Compound; Case; Method; Remark; Result
hydrogen-passivated Ge(100)-2×1 surface with a single H on every dimer atom; "surface Ge atom (bonded to H and 2 Ge, and to In of the adsorbate; 0.2 Å above the adsorbate-free surface's top heavy atom) beside reacted InMe3 (split into C2H6In (on Ge) and CH3 (on Ge)), coverage = 0.78/nm2"; r²SCAN+rVV10; other products may be lower; "d(Ge–H) 1.56 Å; Ge–Ge bond length 2.45 Å; length of the Ge-In bond to the adsorbed species 2.63 Å"
dimer-reconstructed Si₀.₅Ge₀.₅(100) bearing OH on Si and H on Ge in all dimers, in an alternating left-right pattern along the row; "surface Ge atom (bonded to H and 2 Ge, and to C of the adsorbate; 1.5 Å below the adsorbate-free surface's top heavy atom) beside reacted hexafluorobutadiene (inserted into a surface Ge-Si bond), coverage = 0.82/nm2"; r²SCAN+rVV10; "one random arrangement of the alloy; other products may be lower"; "d(Ge–H) 1.54 Å; minimum Ge–Ge bond length 2.42 Å; largest bond length d(Ge–Ge) 2.44 Å; length of the Ge-C bond to the adsorbed species 2.06 Å"